## Fe3Ge (Pm-3m)
r2SCAN results
enthalpy of formation: -0.08 eV per atom

## LuIrC (P42/mmc)
r2SCAN+rVV10 results
volume per atom: 15.3 Å³ per atom

## orthorhombic Pb2BaRa (Amm2)
r2SCAN results
enthalpy of formation: -0.73 eV per atom

## monoclinic InBiS2Cl2 (P2_1/m)
r2SCAN, averaged at 300 K results
⟨mh*⟩: 2.25 m₀

## trigonal Ir2Mg3H3 (P3m1)
r2SCAN results
total magnetic moment per atom: 0.00 Bohr magnetons per atom

## rhombohedral Na3SbSeS3 (R3m), temperature: 300
self-consistent phonons (a learned potential corrected by PBEsol, on DFT's structure as the potential relaxed it when warm) results
lowest static phonon frequency in the superlattice at 300 K (SCPH, PBEsol-corrected potential): -19 cm⁻¹
static ω_min of the cell-doubling modes (SCPH, 300 K, PBEsol-corrected potential): -19 cm⁻¹
static frequency of the lowest zone-center optical phonon at 300 K (SCPH, PBEsol-corrected potential): 55 cm⁻¹
static SCPH frequency of the lowest Γ-point optical mode (when that mode is polar) at 300 K with a PBEsol-corrected potential: 55 cm⁻¹
anharmonicity measure σ at 300 K (SCPH, PBEsol-corrected potential): 0.28
atomic volume at 300 K from SCPH with a PBEsol-corrected machine-learning potential: 24.06 Å³ per atom

## orthorhombic CsBe4B3O9 (Pnma)
HSE06 results
theoretical VBM–CBM gap: 7.23 eV

## LiAuI2 (F222)
r2SCAN+rVV10 results
ρ_calc: 5.83 g/cm³
cohesion energy: 2.76 eV per atom

## tetragonal MoTaHf (I4mm)
linear response in PBEsol results
electron-phonon coupling parameter λel-ph: 0.92

## L12 Ni3Fe
PBE results
total magnetic moment per atom: 1.21 Bohr magnetons per atom
observed: saturation moment per atom = 1.2 μB (Cu3Au type, ordered, approximate)

## Rb3TaSe4 (Pnma), gap: HSE06
the Bethe-Salpeter equation (on r2SCAN's bands) results
BSE binding energy of the lowest singlet exciton: 1.098 eV
E(first bright exciton) − E(S1): 260 meV
energy of the first non-dark singlet exciton relative to the lowest singlet: 260 meV
total oscillator strength density of the lowest-lying bright exciton: 0.38 per nm³
lowest bright exciton oscillator strength for optimally polarised light: 1.1 per nm³
exciton singlet–triplet splitting: 213.3 meV

## trigonal Sn3Tl4Se5 (P-3m1)
r2SCAN+rVV10 results
volume per atom: 29.1 Å³ per atom